Calculated properties

triclinic Ca2WN3 in P-1 by r2SCAN meta-GGA => hole effective mass at 15° from the normal to the bc plane 1.1 m_e, hole effective mass at 15° from the c axis 3.5 m_e, hole effective mass m_h* at 17° from the b* axis 10 m_e
triclinic C10H8CoN6O4S2 in P-1 by r2SCAN+rVV10 => hole effective mass along [11−1] 0.77 m_e, hole mass 7° off [101] 17 m_e
monoclinic InSeCl in P21/c by r2SCAN+rVV10 => hole effective mass m_h* at 2° from [100] 1.2 m_e, m* of holes at 2° from the normal to (001) 7.9 m_e, m_h* along b 14 m_e
triclinic C7H5NdO7S in P-1 by r2SCAN+rVV10 => hole effective mass at 13° from the b axis 5.8 m_e, hole effective mass m_h* at 19° from [100] 11 m_e, m* of holes at 17° from the normal to (001) 26 m_e
monoclinic Be2(BO3)(OH)·H2O in Cc by r2SCAN+rVV10 => hole mass 5° off [101] 5.0 m_e, m_h* along b 6.2 m_e, hole mass 12° off [10−1] 43 m_e
monoclinic Na3NdTm2Te6 in C2/m by r2SCAN+rVV10 => hole mass along the a-axis 0.38 m_e, m_h* along b 0.38 m_e, hole effective mass perpendicular to the ab plane 2.4 m_e
tetragonal CaHfO3 in P4mm by r2SCAN meta-GGA => effective mass of holes in the a–b plane 2.4 m_e, hole effective mass along the c axis 1.1 m_e
rhombohedral BaNb2O3(PO4)2 in R-3c by r2SCAN meta-GGA => effective mass of holes in the a–b plane 8.8 m_e, hole effective mass along the c axis 8.2 m_e
monoclinic SrF4 in C2/m by r2SCAN meta-GGA => hole mass 7° off [10−1] 0.70 m_e, m_h* along b 13 m_e, hole mass 10° off [101] 32 m_e
SnGeS4 in C2/m by r2SCAN+rVV10 => m_h* along b 0.42 m_e, hole effective mass along the c axis 1.4 m_e, hole effective mass perpendicular to the bc plane 2.9 m_e
KCuPu2S4 in Cmcm by r2SCAN meta-GGA => hole effective mass along the c axis 1.5 m_e, hole mass along the a-axis 1.8 m_e
NaErP2S6 in P-1 by r2SCAN meta-GGA => hole mass 6° off [11−1] 1.1 m_e, hole mass 15° off [111] 2.4 m_e, hole mass 14° off [1−10] 8.5 m_e
Sr2InGaSe5 in Cmc21 by r2SCAN+rVV10 => hole effective mass along the c axis 0.94 m_e, hole mass along the a-axis 1.5 m_e, m_h* along b 2.4 m_e
rhombohedral CsPaSb2 in R-3m by r2SCAN+rVV10 => effective mass of holes in the a–b plane 1.1 m_e, hole effective mass along the c axis 2.8 m_e
monoclinic RbHgPdF6 in C2 by r2SCAN meta-GGA => hole effective mass m_h* at 9° from [100] 19 m_e
triclinic SrAg2CoF8 in P1 by r2SCAN+U => hole effective mass at 7° from the c axis 43 m_e
monoclinic Rb3CdB5O10 in P21/c by r2SCAN meta-GGA => hole effective mass at 3° from the normal to the bc plane 3.5 m_e, hole effective mass at 3° from the c axis 7.6 m_e, m_h* along b 47 m_e
C14H28Al4B2Br14N4 in P-1 by r2SCAN+rVV10 => hole effective mass at 17° from the c axis 12 m_e, hole mass 20° off [1−10] 17 m_e, hole mass 14° off [110] 25 m_e
trigonal Cu2FeAlO4 in P-3m1 by r2SCAN+U => effective mass of holes in the a–b plane 3.9 m_e, hole effective mass along the c axis 12 m_e
orthorhombic BaCoN in Pnma by r2SCAN meta-GGA => m_h* along b 7.3 m_e, hole effective mass along the c axis 11 m_e, hole mass along the a-axis 25 m_e
monoclinic FeP4O12 in C2/c by r2SCAN+U => hole effective mass along the c axis 0.53 m_e, hole effective mass perpendicular to the bc plane 27 m_e
Sr2MgMoO6 in P21/c by r2SCAN meta-GGA => m_h* along b 2.0 m_e, hole mass along the a-axis 2.0 m_e, hole effective mass perpendicular to the ab plane 4.7 m_e
trigonal Rb3ZnMn2F9 in P-3m1 by r2SCAN+U => effective mass of holes in the a–b plane 16 m_e
trigonal RbMnOsO6 in P312 by r2SCAN meta-GGA => effective mass of holes in the a–b plane 45 m_e